* Ba3 Ga2 O9 W1 in P-3m1: HSE06+BSE binding energy E_bind of the lowest momentum-direct exciton 0.696 eV, BSE refractive index at 589 nm 2.204
* Al1 Na1 O6 Pb2 in R3, using the NaFePb2O6 cell parameters: MACE-MPA-0 (machine-learned potential) wavenumber of the lowest-lying optical phonon at the Brillouin zone centre (negative if imaginary) 103.5 cm⁻¹
* AlB2-type MnB2 in P6/mmm, +1.5% uniaxial strain along [1-100]: hybrid DFT (HSE06) calculated bandgap energy 0.00 eV; vs experimental value: unstrained MnB2 (P6/mmm): band gap = 0 eV (a metal, no gap)
* Cu1 Sb1 Sn2 in R3m: DFT-PBEsol K0 63 GPa